Calculated properties

Compound; System; Functional; Si-B distance (bond to the leaving group) [Å]
the second intermediate in the aqueous oxidation of the Si-B bond of SiH2(OH)-BH3⁻ (a cluster model of boron-doped silicon) by H2SO5; "3 further explicit waters, etchant at 1 mol/L, its parts already together, multistep oxidation; at this point: adduct"; B3LYP-D4/C-PCM; 2.259